With r2SCAN+D3(BJ), we obtain for HfCd (P4/nmm) a calculated band gap of 0.00 eV. With LDA, we obtain for a neutral vacancy on the C sublattice (next to 1 Si and 3 Zr) in C2 Si1 Zr1 (P3m1) (32-atom cell, chemical potentials of the pure elements) (remark: doubtful: it includes the strain energy of another functional's geometry) a defect formation energy of 1.16 eV. With vdW-DF-cx, we obtain for C1 V1 W1 (P3m1) a volume of 11.5 Å³/atom. With optB88-vdW, we obtain for a (100)-oriented Pd1 Si2 Ti1 surface (Pmn2$_{1}$) (5.9 Å thick film) a work function of 4.79 eV. With r2SCAN+SOC, we obtain for a (110)-oriented C2 Ta1 V1 surface (P4/mmm) (4.3 Å thick film) a work function of 3.51 eV. With PBEsol, we obtain for ZrTa2Ga9 (C2/m) a volume of 16.0 Å³/atom. Calculations on the (110) surface of InGaSe2 (P4/mmm) (11.3 Å film) with PBEsol+D3(BJ) (remark: doubtful: it includes the strain energy of another functional's geometry) yield a surface energy of 0.63 J/m2. With PBE, we obtain for a (010)-oriented C1 N2 Nb1 Ta2 surface (Amm2) (13.8 Å thick film) a work function of 4.46 eV. Calculations on a neutral Ir vacancy in IrCuAl4 (I422) (24-atom cell) with PBEsol yield a density of states within about 0.4 eV of the Fermi level of 0.388 states/eV per atom. Calculations on As1 Ga1 In2 N2 (C2) with PBEsol yield a lattice constant a of 5.134 Å, a lattice constant b of 15.97 Å and a lattice constant c of 3.518 Å. Calculations on a (110)-oriented B2 Fe3 Ni1 surface (Fmm2) (3.6 Å thick film) with PBEsol yield a net moment of 1.10 μB/atom. With MACE-MPA-0 (machine-learned potential), we obtain for Sc2BiAlO6 (R-3) an elastic constant C44 of 49.30 GPa, a highest zone-centre vibration of the computed cell of 616.6 cm⁻¹, a Poisson's ratio (Hill average) of 0.301, a longitudinal speed of sound in a polycrystal of 6.452 km/s, a transverse speed of sound in a polycrystal of 3.444 km/s and an elastic Debye temperature of 491.6 K. Calculations on MoSn3S8 (R-3m) with PBE yield a density of states within about 0.4 eV of the Fermi level of 0.477 states/eV per atom. Calculations on Cu3 Ni2 (Immm) with PET-OMat-S (machine-learned potential) (remark: without LO-TO splitting) yield a top optical phonon of 257 cm-1. Calculations on the (100) surface of Ga2AlP3 (Imm2) (7.7 Å film) with LDA yield an electron affinity of 4.51 eV. Calculations on BaCaH4Ge2O8 (I-4) with r2SCAN (remark: doubtful) yield a hole mass (harmonic mean over directions) of 3.850 m_e. With PBEsol, we obtain for a neutral vacancy on the N sublattice (next to 2 Al and 4 Sc) in Al1 N2 Sc1 (P4/mmm) (32-atom cell, chemical potentials of the pure elements) a defect formation energy of 3.65 eV. Calculations on a (001)-oriented face-centered cubic copper surface (10.9 Å thick film) with PBEsol yield a density of states within about 0.2 eV of the Fermi level of 0.337 states/eV per atom. With PBE0, we obtain for Sb substituting for Se in Cd2SeTe (P-4m2) (12.5% Sb) (remark: doubtful: the k-mesh, or the interpolation on it, may be too coarse) a calculated widest gap near the Fermi level of 1.155 eV, a calculated gap between filled and empty levels of 1.155 eV, a net spin moment of the cell of 1 μB and a largest spin moment on one atom of 0.242 μB. Calculations on neutral interstitial Pt in platinum (Fm$\bar{3}$m) (supercell size: 27 atoms) with r2SCAN yield a density of states within about 0.4 eV of the Fermi level of 1.310 states/eV per atom. With PW91, we obtain for a neutral vacancy on the Si sublattice in Ge2 Si1 Sn1 (R3m) (28-atom cell, chemical potentials of the pure elements) (remark: doubtful: it includes the strain energy of another functional's geometry) a defect formation energy of 0.22 eV. Calculations on a sheet of SbNbS4 with HSE06 yield a calculated band gap of 0.00 eV. Calculations on Pb substituting for Al in ScAl2As3 (P-6m2) (25% Pb) with r2SCAN yield a density of states within about 0.4 eV of the Fermi level of 0.311 states/eV per atom. Calculations on a (010)-oriented Bi3 Sb1 Se1 Te5 surface (Cm) (8.6 Å thick film) with LDA yield a surface energy of 0.50 J/m2. With WC, we obtain for NiAs-type vanadium phosphide a density of states within about 0.2 eV of the Fermi level of 0.649 states/eV per atom and a mean Fermi velocity of 2.346 10⁵ m/s. With PBE, we obtain for a (11$\bar{2}$0)-oriented C4 Nb1 Ta2 Ti1 surface (R3m) (4.7 Å thick film) a density of states within about 0.2 eV of the Fermi level of 0.637 states/eV per atom. With PBEsol, we obtain for a (010)-oriented Hf1 S3 Sn1 surface (Pnma) (5.5 Å thick film) an ionization energy of 5.66 eV. With HSE06@PBE, we obtain for a (11$\bar{2}$0)-oriented Al1 Ga1 Sb2 surface (R3m) (8.7 Å thick film) a calculated band gap of 1.15 eV. Calculations on MgSnSiO5 (Amm2) with rigid-ion Morse (force field) yield a highest zone-centre vibration of the computed cell of 927.0 cm⁻¹. With PBE, we obtain for a (11$\bar{2}$0)-oriented Cd2 I1 P1 surface (P3m1) (8.7 Å thick film) an ionization energy of 5.22 eV. Calculations on the (001) surface of rutile SnO2 (P42/mnm) (6.4 Å film) with WC yield an ionization energy of 6.86 eV. Experimentally, SnO2 (P42/mnm) has an ionisation energy of 7.9 eV. With PBE, we obtain for a (110)-oriented film of Co1 Fe1 (approx. thickness 10 Å, Hf instead of the outermost Fe) a density of states within about 0.2 eV of the Fermi level of 0.636 states/eV per atom, a spin polarisation near the Fermi level of -11.81 % and a largest spin moment on one atom of 2.827 μB.